Crystal; System; Method; Remark; Most stable defect charge state with the Fermi energy at the top of the silicon valence band [e]; Most stable charge state for a Fermi level at the Si conduction-band edge [e]
near-interface N vacancy complexed with 2 H atoms at Si3N4/Si(001); 0.3 Å into the amorphous Si3N4 from interface 1; DFT-HSE06; "one site in one model; shallow levels aren't counted"; 1; -1
interstitial H near the interfaces of the Si(001)/SiO2/HfO2 stack; 1.4 Å into the amorphous SiO2 from interface 1, the upper (001) face of Si against SiO2, bonded to 2 Si at charge +1, bonded to 1 Si at charge -1; DFT-r2SCAN; "one site in one model; shallow levels aren't counted; its rebonding leaves an atom further out short of a bond; its depth differs with its charge"; 1; -1